With rVV10, we obtain for Sr2Pb4I5Br7 [Pm] a formation enthalpy of -1.48 eV/atom.
With SevenNet-l3i5 (machine-learned potential), we obtain for Nb₂ScO₆ [#14] a formation enthalpy of -2.78 eV/atom.